{"compound": "ordered InSe0.25S0.75", "space_group": "P1, #1", "system": "+1.5% biaxial strain parallel to (001)", "method": "HSE06@PBE", "theoretical band gap [eV]": 1.96}
{"compound": "In5AlN6", "space_group": "Cm, #8", "system": "at 2.5 gigapascals", "method": "HSE06@PBE", "theoretical band gap [eV]": 1.17}
{"compound": "CuInCl4", "space_group": "P2/m, #10", "system": "at 8 gigapascals", "method": "DFT (LDA)", "theoretical band gap [eV]": 0.89}
{"compound": "In2GaP3", "space_group": "P3m1, #156", "method": "revPBE", "theoretical band gap [eV]": 0.65}
{"compound": "GeSi2", "space_group": "C2/m", "method": "GW (G0W0 from PBEsol)", "theoretical band gap [eV]": 0.96}
{"compound": "Lu4C2TeSe", "space_group": "R3m", "system": "on the lattice of In4C2TeSe", "method": "DFT-PBEsol", "remark": "doubtful: the gap is so narrow that the bands may be crossed or inverted", "theoretical band gap [eV]": 0.07}
{"compound": "CsCoCl3", "space_group": "P63/mmc", "system": "no spin", "method": "r²SCAN+rVV10", "theoretical band gap [eV]": 0.00}
{"compound": "CuAu-ordered Ga0.5Al0.5N", "method": "GW (G0W0 from PBE)", "theoretical band gap [eV]": 4.31}